At the r²SCAN level, a regular N atom near the interface of nitrided SiO2 on the polar faces of 4H-SiC (1.1 Å into the amorphous SiO2 from interface 1, the Si face, (0001), of 4H-SiC against nitrided SiO2, total charge +1, reaction: H in a bond of the channel → H on the interface's N) (remark: one path at one site in one model; not checked against measurements) shows a forward energy barrier of 0.46 eV.
At the HISS level, an O vacancy near the interface of amorphous Al2O3 on cubic bixbyite In2O3(001) (5.1 Å into the amorphous Al2O3 from interface 2, total charge +1, reaction: H in the O vacancy → the vacancy + H on a nearby anion) (remark: one path at one site in one model; not checked against measurements) shows a forward energy barrier of 2.69 eV.
At the r²SCAN level, near-interface trivalent silicon (two N back bonds, one O back bond), Si2N2O on Si(001) (3.4 Å into the amorphous Si2N2O from interface 2, total charge +1, reaction: Si-H + H on an anion → bare Si + H2) (remark: one path at one site in one model; the bonds that change differ from those named; the reactants have a lower arrangement; not checked against measurements) shows a forward energy barrier of 0.40 eV and an energy of the final state relative to the initial state of -0.33 eV.
According to LC-ωPBE, a near-interface As dangling bond with two As-Ga back bonds in Al2O3/As-terminated GaAs(001) (0.7 Å into the GaAs from interface 1, the upper As-terminated (001) face of GaAs against Al2O3, total charge 0, reaction: As• + H2 → As-H + H) (remark: one path at one site in one model; a route with other bond changes is lower; the released atom ends up bonded, not free; not checked against measurements) has a forward energy barrier of 0.63 eV.